First-principles data

AuIn<sub>2</sub> (C<sub>1</sub>) with In richness of 0.2; PBE (five facets); share of {100} facets 0.000 %; mean work function 4.10 eV; spread of the work function 127 meV; mean surface stress 0.820 N/m